Calculated properties

* Mg6AlO8 (Fm-3m): r2SCAN mass per unit volume 3.43 g/cm3, energy above the convex hull of competing phases 111 meV per atom, cohesive energy 5.27 eV/atom, density of states at the Fermi energy 0.39 per eV per atom
* cubic ZrC: LDA mass per unit volume 6.86 g/cm3, energy above the convex hull of competing phases -60 meV per atom, density of states at the Fermi energy 0.15 per eV per atom [measured: density = 6.7 g/cm³ (ceramic, bulk density)]
* Ba2Ce(O2)4 (I-42m): r2SCAN mass per unit volume 4.54 g/cm3, energy above the convex hull of competing phases 197 meV per atom, cohesive energy 4.76 eV/atom
* MnP-type PtGe (Pnma): r2SCAN mass per unit volume 13.53 g/cm3, energy above the convex hull of competing phases -32 meV per atom, cohesive energy 5.24 eV/atom, density of states at the Fermi energy 0.24 per eV per atom
* Mn2FeN3 (C2/c): r2SCAN mass per unit volume 5.43 g/cm3, cohesive energy 4.67 eV/atom
* Ca2TiGeO6 (P21/c): r2SCAN mass per unit volume 4.59 g/cm3, energy above the convex hull of competing phases 13 meV per atom, cohesive energy 5.96 eV/atom
* Ca2BeWO6 (Fm-3m): r2SCAN mass per unit volume 5.85 g/cm3, cohesive energy 6.09 eV/atom
* W3C2O2 (R-3m): r2SCAN mass per unit volume 12.97 g/cm3, cohesive energy 7.38 eV/atom, density of states at the Fermi energy 0.10 per eV per atom
* Li11Ti5O16 (P-1): r2SCAN mass per unit volume 3.37 g/cm3, energy above the convex hull of competing phases 30 meV per atom, cohesive energy 5.45 eV/atom
* Mg8Al16O31 (R3m): r2SCAN mass per unit volume 3.53 g/cm3, energy above the convex hull of competing phases 30 meV per atom, cohesive energy 6.08 eV/atom
* Ca2AuN (Cmcm): r2SCAN mass per unit volume 6.16 g/cm3, energy above the convex hull of competing phases -39 meV per atom, cohesive energy 4.02 eV/atom, density of states at the Fermi energy 0.07 per eV per atom
* MnGe (P63/mmc): r2SCAN mass per unit volume 6.50 g/cm3, energy above the convex hull of competing phases 27 meV per atom, cohesive energy 3.68 eV/atom, density of states at the Fermi energy 0.27 per eV per atom